Calculated properties

When ML SnTe (structure type: SnS) (at -2% strain along the zigzag axis with the other axis held, uniform polarization reversal at fixed lattice, s is the path length over all atoms) is calculated with r2SCAN+rVV10 (remark: not checked against measurements), the polar displacement of the metals along the armchair axis at s = 0.03 Å is 0.16 Å, the polar displacement of the metals along the armchair axis at s = 0.08 Å is 0.12 Å, the polar displacement of the metals along the armchair axis at s = 0.11 Å is 0.09 Å, the polar displacement of the metals along the armchair axis at s = 0.15 Å is 0.05 Å and the polar displacement of the metals along the armchair axis at s = 0.2 Å is 0.00 Å.